Calculated properties

A neutral V(S) center (next to 4 N, 4 S and 5 Ta) in ordered TaNSe₀.₂₅S₀.₇₅ [I4mm] (24-atom cell, chemical potentials of the pure elements) was studied in PET-MAD-S 1.6 (machine-learned potential), where its formation energy E_f equals 1.0 eV. Within optB88-vdW, a neutral Hᵢ center in niobium monophosphide [I4₁md] (36-atom supercell, P-rich conditions) (remark: doubtful: it includes the strain energy of another functional's geometry) is found to have a formation energy E_f of -0.2 eV. A neutral V(Zr) center in Hf₂Zr₂CN₃ [P-3m1] (32-atom cell, chemical potentials of the pure elements) was studied in GGA-PBE (remark: doubtful: it includes the strain energy of another functional's geometry), where its formation energy E_f equals 4.5 eV. A neutral Sn vacancy in TiSnSe4 [P-3m1] (24-atom cell, from the pure elements) was studied in PET-OMat-S (machine-learned potential) (remark: doubtful: it includes the strain energy of another functional's geometry), where its formation energy E_f equals 3.4 eV. A neutral Mg vacancy (3-fold site) in Mg2Sn2As3 [R3m] (28-atom cell, from the pure elements) was studied in GGA-PBE, where its formation energy E_f equals 1.1 eV. Within r²SCAN, a neutral Hg vacancy in Cd2HgS3 [I-4m2] (under +1% of biaxial strain in the (001) plane, 30-atom cell, from the pure elements) (remark: doubtful: it includes the strain energy of another functional's geometry) is found to have a formation energy E_f of 3.0 eV. Within GGA-PBEsol, a neutral Ge vacancy in LaAuGe [P63mc] (24-atom cell, from the pure elements) (remark: doubtful: it includes the strain energy of another functional's geometry) is found to have a formation energy E_f of 2.6 eV. A neutral V(Zr) center (site 1 of 2) in ordered Hf₀.₂₅Zr₀.₅Ti₀.₂₅O₂ [Pm] (24-atom cell, chemical potentials of the pure elements) was studied in MACE-MPA-0+D3(BJ) (machine-learned potential), where its formation energy E_f equals 13.7 eV. Within DFT-LDA, a neutral V(Zr) center in zinc zirconate [R3c] (40-atom cell, chemical potentials of the pure elements) (remark: doubtful: it includes the strain energy of another functional's geometry) is found to have a formation energy E_f of 16.3 eV. A neutral V(Pb) center (site 1 of 3) in MgPb₃O₄ [P4mm] (32-atom cell, chemical potentials of the pure elements) was studied in rev-vdW-DF2, where its formation energy E_f equals 4.1 eV. Within GGA-PBE, a neutral I vacancy in La2Ir2I [P63/mmc] (30-atom cell, from the pure elements) is found to have a formation energy E_f of 3.5 eV. A neutral Te-on-Se antisite in PtSeTe [P3m1] (27-atom cell, from the pure elements) was studied in DFT-LDA (remark: doubtful: it includes the strain energy of another functional's geometry), where its formation energy E_f equals 0.1 eV. A neutral V(W) center in TaWS₃Te [P3m1] (24-atom cell, chemical potentials of the pure elements) was studied in optB88-vdW (remark: doubtful: it includes the strain energy of another functional's geometry), where its formation energy E_f equals 2.6 eV. Within PBE+D3(BJ), a neutral V(S) center in ordered HfS₀.₅SeTe₀.₅ [P3m1] (24-atom cell, chemical potentials of the pure elements) is found to have a formation energy E_f of 4.6 eV. Within SCAN, a neutral Mg(Au) center in B2 MgAu (32-atom supercell, Mg-rich conditions) (remark: doubtful: it includes the strain energy of another functional's geometry) is found to have a formation energy E_f of -0.8 eV. Within PET-MAD-S 1.6 (machine-learned potential), a neutral V(Si) center (site 1 of 7) in Sn₅Si₇ [P1] (24-atom supercell, Sn-rich conditions) is found to have a formation energy E_f of 0.9 eV.